Calculated properties

Compound; Symmetry; System; Method; Remark; Result
Pt2Al3; P-3m1; stoichiometric crystal; PBEsol + transition-state theory with r2SCAN vibrations; "the same calculation in r2SCAN missed its lab check on diffusion in compounds; a lower path may exist"; "in-plane (basal) diffusion activation energy Q of Al at 300 °C (net atomic transport, not tracer) 2.24 eV; log10 D of Al (D in cm²/s, net transport, not tracer) at 100 °C, perpendicular to the c axis -31.4; log10 D of Al (D in cm²/s, net transport, not tracer) at 300 °C, perpendicular to the c axis -20.8; log10 D of Al (D in cm²/s, net transport, not tracer) at 400 °C, perpendicular to the c axis -17.9"
NiAl3; Pnma; 0.2 at.% excess Ni; RPBE + transition-state theory with r2SCAN vibrations; "the same calculation in r2SCAN missed its lab check on diffusion in compounds; leaves out a mechanism that could be faster; a lower path may exist"; "diffusion activation energy Q of Al along [010] for net transport, not tracer diffusion, at 300 °C 1.63 eV; log10 D_Al (cm²/s) at 100 °C, ∥ b, net transport, not tracer -24.0; log10 D_Al (cm²/s) at 300 °C, ∥ b, net transport, not tracer -16.3; log10 D_Al (cm²/s) at 400 °C, ∥ b, net transport, not tracer -14.2"
Al3Y; P63/mmc; 0.2 at.% excess Y; RPBE + transition-state theory with r2SCAN vibrations; "the same calculation in r2SCAN missed its lab check on diffusion in compounds; a lower path may exist"; "in-plane (basal) diffusion activation energy Q of Al at 300 °C (net atomic transport, not tracer) 2.28 eV; log10 D of Al (D in cm²/s, net transport, not tracer) at 100 °C, perpendicular to the c axis -33.2; log10 D of Al (D in cm²/s, net transport, not tracer) at 300 °C, perpendicular to the c axis -22.5; log10 D of Al (D in cm²/s, net transport, not tracer) at 400 °C, perpendicular to the c axis -19.5"
ZrAl; Cmcm; 0.2 at.% excess Zr; PBEsol + transition-state theory with r2SCAN vibrations; "the same calculation in r2SCAN missed its lab check on diffusion in compounds; a lower path may exist"; "Ea(Al, ∥ c, 300 °C) for net transport, non-tracer 2.09 eV; log₁₀(Dc / cm² s⁻¹) for net Al transport at 100 °C (non-tracer) -33.2; log₁₀(Dc / cm² s⁻¹) for net Al transport at 300 °C (non-tracer) -23.4; log₁₀(Dc / cm² s⁻¹) for net Al transport at 400 °C (non-tracer) -20.6"
AlRu; Pm-3m; 0.2 at.% excess Ru; r2SCAN + transition-state theory with r2SCAN vibrations; "this method missed its lab check on diffusion in compounds; uses lower magnetic states in which it wasn't relaxed; a lower path may exist"; "Arrhenius activation energy of the Al net-transport diffusion coefficient (not the tracer one) at 300 °C 4.71 eV; log10 D_Al (cm²/s) at 100 °C, net transport, not tracer -64.9; log10 D_Al (cm²/s) at 300 °C, net transport, not tracer -43.0; log10 D_Al (cm²/s) at 400 °C, net transport, not tracer -36.8; frequency factor D0 for net Al transport (not the tracer value) 0.02 cm²/s; Va of D_Al (net-transport diffusivity, not tracer) 0.82 atomic volumes"
CaAl4; I4/mmm; 0.2 at.% excess Ca; r2SCAN + transition-state theory with r2SCAN vibrations; "this method missed its lab check on diffusion in compounds; a lower path may exist"; "in-plane (basal) diffusion activation energy Q of Al at 300 °C (net atomic transport, not tracer) 0.46 eV; log10 D of Al (D in cm²/s, net transport, not tracer) at 100 °C, perpendicular to the c axis -10.3; log10 D of Al (D in cm²/s, net transport, not tracer) at 300 °C, perpendicular to the c axis -8.1; log10 D of Al (D in cm²/s, net transport, not tracer) at 400 °C, perpendicular to the c axis -7.5; basal-plane Arrhenius prefactor of the net-transport diffusivity of Al, not tracer 8e-05 cm²/s; Va of basal-plane D_Al (net-transport diffusivity, not tracer) -0.07 atomic volumes"
Al3Os2; I4/mmm; stoichiometric crystal; r2SCAN + transition-state theory with r2SCAN vibrations; "this method missed its lab check on diffusion in compounds; uses lower magnetic states in which it wasn't relaxed; a lower path may exist"; "in-plane (basal) diffusion activation energy Q of Al at 300 °C (net atomic transport, not tracer) 3.52 eV; log10 D of Al (D in cm²/s, net transport, not tracer) at 100 °C, perpendicular to the c axis -48.9; log10 D of Al (D in cm²/s, net transport, not tracer) at 300 °C, perpendicular to the c axis -32.3; log10 D of Al (D in cm²/s, net transport, not tracer) at 400 °C, perpendicular to the c axis -27.7; basal-plane Arrhenius prefactor of the net-transport diffusivity of Al, not tracer 0.05 cm²/s; Va of basal-plane D_Al (net-transport diffusivity, not tracer) 0.55 atomic volumes"
ZrAl3; Pm-3m; stoichiometric crystal; RPBE + transition-state theory with r2SCAN vibrations; "the same calculation in r2SCAN missed its lab check on diffusion in compounds; a lower path may exist"; "Arrhenius activation energy of the Al net-transport diffusion coefficient (not the tracer one) at 300 °C 1.42 eV; log10 D_Al (cm²/s) at 100 °C, net transport, not tracer -21.4; log10 D_Al (cm²/s) at 300 °C, net transport, not tracer -14.7; log10 D_Al (cm²/s) at 400 °C, net transport, not tracer -12.8"